Crystal & Space group & Theory & Crystal density [g/cm3] & Signed distance to the hull of all other phases (positive above) [meV per atom] & Cohesive energy [eV per atom] & Electronic DOS g(EF) [per eV per atom] \\
\hline
Cu4SnTe4 & No. 164 & r²SCAN+rVV10 & 6.79 & 64 & 3.41 & 0.45 \\